Computed values

[DFT (r2SCAN)] amorphous In-Zn mixed oxide with a molar In-to-Zn ratio of 1:1, In atom (neighbours O at 2.06, 2.09, 2.11, 2.11 and 2.29 Å; nearest metal Zn at 3.10 Å; 2.42 Å from the defect) at an O vacancy (charge +1; the missing O was bonded to 3 In; nearest metals In at 2.2 Å, In at 2.2 Å, In at 2.4 Å, Zn at 3.2 Å and Zn at 3.4 Å) (remark: a learned potential made the glass; it may ionize in a larger cell; this form is never the stable one in HSE06): s-projected atomic spin population (PAW sphere) = 0.005 electrons, p-electron spin moment of the atom within its PAW sphere = 0.003 electrons, d-orbital spin population in the atom's PAW sphere = 0.002 electrons
[DD-PBE0 on HSE06 geometries] Si-I, H interstitial complexed with the vacancy (Hᵢ–V(Si)), charge 0, spin 1/2, about Cs symmetry: combined contribution of all hydrogen atoms to the net spin magnetisation = 0.05 electrons, combined contribution of all silicon atoms to the net spin magnetisation = 0.95 electrons